magnesium cadmium zinc telluride (MgCd2Zn2Te5) (space group Imm2, no. 44), (010) slab, 6.7 Å thick by PBE+D3 => ionisation energy 5.05 eV
Li2Sr2CTe(100) surface (space group Pmn21, no. 31), 4.1 Å thick by DFT (LDA) => ionisation energy 2.47 eV
berndtite (SnS2) (space group P-3m1, no. 164), two-dimensional crystal, N = 2 layers by rev-vdW-DF2 => ionisation energy 6.90 eV [experimental value: SnS2 (P-3m1): ionisation energy 6.54 eV]
In2GaSbAs2(11-20) surface (space group P3m1, no. 156), 8.6 Å thick by PW91 => ionisation energy 4.71 eV
cadmium sulfide (CdS), (110)-oriented slab, thickness of about 15 Å, with substitution of the outermost S by Se by HSE06@PBE => ionisation energy 6.35 eV
hafnium zirconium selenide (HfZrSe4), two-dimensional crystal by DFT-PBEsol => ionisation energy 5.52 eV
hafnium tin selenide (HfSn2Se6) (space group C2/m, no. 12), two-dimensional crystal, N = 2 layers by DFT-PBEsol => ionisation energy 5.95 eV
YSc2InAlN5(010) surface (space group Imm2, no. 44), 9.2 Å thick by DFT-HSE06 => ionisation energy 4.40 eV
Pb3S2Se(11-20) surface (space group P-3m1, no. 164), 4.2 Å thick by BLYP => ionisation energy 4.54 eV
HPbOBr(100) surface (space group Pnma, no. 62), 3.6 Å thick by LAK => ionisation energy 6.26 eV
Zr2IrAuSn2 intermetallic (space group R3m, no. 160), (11-20) slab, 4.5 Å thick by DFT (LDA) => ionisation energy 4.36 eV
alpha-CsHF2(100) surface, 12.2 Å thick by HSE06@PBE => ionisation energy 9.32 eV
ScSbSeTe2, two-dimensional crystal by SCAN => ionisation energy 5.48 eV
titanium oxide (TiO2), (001)-oriented slab, thickness of about 14 Å, with substitution of the outermost O by S by DFT (LDA) => ionisation energy 7.34 eV
rosiaite-type PbSb2O6(11-20) surface, 5.4 Å thick by DFT-HSE06 => ionisation energy 7.96 eV
PbCdS2 (space group Pmn21), (100) surface, 5.8 Å film by DFT (LDA) => ionisation energy 5.25 eV